Sc4GaN3 (P6_3/mmc, no. 194)
functional: r2SCAN meta-GGA
volume: 13.5 Å³/atom

Rb3Tm3ThTe8 (R-3m, no. 166)
functional: r²SCAN+rVV10
remark: 4f levels left out
E_above_hull: 6 meV per atom
D_calc: 5.82 g/cm^3
formation energy per atom including spin-orbit coupling: -1.557 eV/atom

AgIrS2 (R-3m, no. 166)
functional: r2SCAN meta-GGA
electron density-of-states effective mass: 1.2 m_e
300 K effective density of conduction-band states N_C: 3.2e+19 cm⁻³
gap to the next-higher conduction band: 2.04 eV
valence-band hole effective mass: 0.78 m_e
m_h* (DOS): 3.2 m_e
valence-band effective DOS at 300 K: 1.5e+20 cm⁻³

Ho2Ni2In (P4/mbm, no. 127)
functional: r2SCAN meta-GGA
volume: 19.3 Å³/atom

Na3WO4Cl (P4/nmm, no. 129)
functional: r2SCAN meta-GGA
electron density-of-states effective mass: 0.71 m_e
300 K effective density of conduction-band states N_C: 1.5e+19 cm⁻³
gap to the next-higher conduction band: 0.22 eV
valence-band hole effective mass: 17 m_e
m_h* (DOS): 27 m_e
valence-band effective DOS at 300 K: 3.5e+21 cm⁻³

Sr5Ga2Bi6 (Pbam, no. 55)
functional: r²SCAN+rVV10
bismuth 6p band centre (filled states only, Fermi level at zero): -2.03 eV

Ti2Ru3Ga (P-3m1, no. 164)
functional: r2SCAN meta-GGA
(ρλ)_max (worst transport axis): 23.9 ×10⁻¹⁶ Ω m²

NaSn2SbBr8 (P2/m, no. 10)
functional: r²SCAN+rVV10
EFG tensor eigenvalue V_zz for Na: 0.50 ×10²¹ V/m²
EFG asymmetry parameter η at the Na site: 0.45
size of the Na NMR quadrupolar coupling C_Q: 1.25 MHz
highest zero-field quadrupole resonance frequency of the Na nuclei: 0.647 MHz
EFG tensor eigenvalue V_zz for Sn: -3.31 ×10²¹ V/m²
EFG asymmetry parameter η at the Sn site: 0.64

AgSn (P2_1/m, no. 11)
functional: r2SCAN meta-GGA
Re ε_r at 633 nm wavelength: -18
dielectric loss factor ε″ at 633 nm wavelength: 20

Fe(AsF3)2(AsF6)2 (P2_1/c, no. 14)
functional: r²SCAN+U+rVV10
in-plane conduction-band effective mass: 4.7 m_e
electron density-of-states effective mass: 2.6 m_e
300 K effective density of conduction-band states N_C: 1.1e+20 cm⁻³
splitting between the lowest CB and the next like-spin CB: 0.00 eV
separation between E_c↑ and E_c↓: 0.18 eV
m_h* (DOS): 22 m_e

Ca2HfTiO6 (P2_1/c, no. 14)
functional: GW (G0W0 from r²SCAN)
renormalisation factor Z at the valence-band maximum: 0.76
Z_CBM: 0.76

In2Sn4Bi (Cmmm, no. 65)
functional: r2SCAN meta-GGA
size of the Bi NMR quadrupolar coupling C_Q: 143 MHz
highest zero-field quadrupole resonance frequency of the Bi nuclei: 23.9 MHz